PBE+D3(BJ) predicts that an isolated sheet of rhombohedral Bi₂Se₃ in R3̄m (3-layer stack) has an electron affinity of 5.11 eV.